{"formula": "Zr-Nb-Pd compound Zr3NbPd2", "case": "(110) slab, about 10 Å thick ({110} on the underlying cubic axes), with Ni for the outermost Pd", "xc": "PBEsol", "average DOS within approximately ±0.2 eV of the Fermi level [states/eV per atom]": 1.335}
{"formula": "PdAu2", "sg": "R-3m", "case": "(11-20) surface, 8.5 Å film", "xc": "HSE06", "average DOS within approximately ±0.2 eV of the Fermi level [states/eV per atom]": 0.294}
{"formula": "Mg-Ag-Bi compound Mg4Ag5Bi", "sg": "P4/mmm", "case": "(110) surface, 9.5 Å film", "xc": "HISS", "average DOS within approximately ±0.2 eV of the Fermi level [states/eV per atom]": 0.272}
{"formula": "magnesium indium nitride Mg2InN", "case": "(11-20) slab, about 8 Å thick (on the ordered crystal's own axes)", "xc": "r2SCAN", "remark": "doubtful", "average DOS within approximately ±0.2 eV of the Fermi level [states/eV per atom]": 0.249}
{"formula": "Co-Pt compound CoPt3", "sg": "Pm-3m", "case": "(111) surface, 11.1 Å film", "xc": "optB88-vdW", "average DOS within approximately ±0.2 eV of the Fermi level [states/eV per atom]": 1.568, "near-EF spin polarization [%]": -42.87, "max. atomic spin moment ms [μB]": 2.011}
{"formula": "Ag-Zn-Ga compound Ag7Zn2Ga2", "sg": "Imm2", "case": "(010) surface, 17.6 Å film", "xc": "BLYP", "average DOS within approximately ±0.2 eV of the Fermi level [states/eV per atom]": 0.287}
{"formula": "Ta-Ru-Zn compound Ta4Ru5Zn", "sg": "P4/mmm", "case": "(110) surface, 6.7 Å film", "xc": "r2SCAN+SOC", "remark": "doubtful", "average DOS within approximately ±0.2 eV of the Fermi level [states/eV per atom]": 0.708}
{"formula": "Zr-Ag compound Zr3Ag5", "sg": "P4/mmm", "case": "(110) surface, 9.4 Å film", "xc": "r2SCAN", "average DOS within approximately ±0.2 eV of the Fermi level [states/eV per atom]": 0.597}
{"formula": "Sc3Cu4Si2", "sg": "P-62m", "case": "(10-10) surface, 5.5 Å film", "xc": "vdW-DF2", "average DOS within approximately ±0.2 eV of the Fermi level [states/eV per atom]": 0.774}
{"formula": "Sc4SiSe3", "sg": "I4/mmm", "xc": "HSE06", "average DOS within approximately ±0.2 eV of the Fermi level [states/eV per atom]": 0.325}
{"formula": "Pt-Ag-Cu compound Pt4AgCu5", "sg": "P4/mmm", "xc": "optPBE-vdW", "average DOS within approximately ±0.2 eV of the Fermi level [states/eV per atom]": 0.663}
{"formula": "Sr-Y-Rh compound SrY4Rh5", "sg": "P4/mmm", "case": "(110) surface, 4.8 Å film", "xc": "r2SCAN", "remark": "doubtful", "average DOS within approximately ±0.2 eV of the Fermi level [states/eV per atom]": 0.508}